First-principles data

[PET-OMAD-S (machine-learned potential)] NbMo in R-3m: shear modulus (Hill average) = 42.38 GPa, Young's modulus (Hill average) = 118.7 GPa, energy relative to the Imm2 structure = 373.5 meV/atom, Poisson's ratio (Hill average) = 0.401, longitudinal speed of sound in a polycrystal = 5.234 km/s, transverse speed of sound in a polycrystal = 2.132 km/s